First-principles data

Compound  Symmetry  Case  Theory  Remark  Result  experiment
tetragonal GaAl2P2As  I-4m2  -  PBEsol+D3(BJ)  -  hole mass (harmonic mean over directions) 0.258 m_e  -
rock-salt NaI  -  -  MS2  -  hole mass (harmonic mean over directions) 0.846 m_e  -
rhombohedral Li4SeS  R-3m  superlattice with a 1 + 1 repeat  r²SCAN  -  hole mass (harmonic mean over directions) 0.678 m_e  -
cubic ZnSe  -  ε_[001] = -1%, uniaxial  GGA-PBEsol  -  hole mass (harmonic mean over directions) 0.215 m_e; energy relative to the unstrained cell 0.373 meV/atom; uniaxial stress, positive in tension -0.484 GPa  unstrained ZnSe (zincblende, F-43m): hole mass 0.6 m_e (300 K)
Cd2SSe  P-4m2  +1% uniaxial strain along [001]  GGA-PBEsol  -  hole mass (harmonic mean over directions) 0.195 m_e; energy relative to the unstrained cell 0.188 meV/atom; uniaxial stress, positive in tension 0.277 GPa  -
2H-SnS2  P-3m1  +2% biaxial strain in the (0001) plane  optB86b-vdW  -  hole mass (harmonic mean over directions) 0.412 m_e; energy relative to the unstrained cell 7.539 meV/atom; mean in-plane stress, positive in tension 2.616 GPa  -
GaBP2  P3m1  +3.6% biaxial strain in the (0001) plane  GGA-PBEsol  -  hole mass (harmonic mean over directions) 0.306 m_e; energy relative to the unstrained cell 30.00 meV/atom; mean in-plane stress, positive in tension 8.076 GPa  -
tetragonal BNO4  I-4  -  DFT-LDA  doubtful  hole mass (harmonic mean over directions) 2.512 m_e  -
rhombohedral NaN3  R-3m  ε_[11-20] = +2%, uniaxial  PBEsol+D3(BJ)  doubtful: the cells may differ in a second way, such as a distortion that only some of them made, so their differences needn't come from the stated change  hole mass (harmonic mean over directions) 2.507 m_e  -
K3AgBr4  Pm-3m  -  DFT-LDA  doubtful  hole mass (harmonic mean over directions) 0.829 m_e  -
2H-Si  -  8 GPa  revPBE  -  hole mass (harmonic mean over directions) 0.276 m_e  Si (Fd-3m) at ambient pressure: hole mass 0.52 m_e
rock-salt AgCl  Fm-3m  at 6 GPa  DFT-LDA  -  hole mass (harmonic mean over directions) 0.521 m_e; elastic constant C11 152.7 GPa; elastic constant C12 72.95 GPa; elastic constant C44 0.22 GPa  AgCl (Fm-3m) at ambient pressure: C11 59.6 GPa (single crystal), C12 36.2 GPa (single crystal, 293 K, ultrasonic); AgCl (NaCl structure, Fm-3m) at ambient pressure: C44 6.25 GPa (single crystal, 298 K)
tetragonal ScAlN2  P-4m2  under biaxial strain of +1.5% in the (100) plane, other dimensions fixed  GGA-PBEsol  -  hole mass (harmonic mean over directions) 1.904 m_e; energy relative to the unstrained cell 6.541 meV/atom; mean in-plane stress, positive in tension 5.737 GPa  -
trigonal CaZn2As2  P-3m1  -  GGA-PBE  -  hole mass (harmonic mean over directions) 0.145 m_e  -
KZnP  P-6m2  on the lattice of KZnAs  GGA-PBEsol  -  hole mass (harmonic mean over directions) 0.210 m_e  -
rock-salt SrO  -  under biaxial strain of +1% in the (111) plane, other dimensions fixed  GGA-PBEsol  -  hole mass (harmonic mean over directions) 0.807 m_e; energy relative to the unstrained cell 2.094 meV/atom; mean in-plane stress, positive in tension 2.150 GPa  -